{"formula": "Na2PdO3", "sg": "C2/m", "case": "(001) surface plane, top layer a half-occupied layer of Na, then 3 O, from the bulk band edges", "xc": "r2SCAN", "remark": "The ionisation energy lies outside the usual range, so it may be wrong", "ionization energy [eV]": 1.70}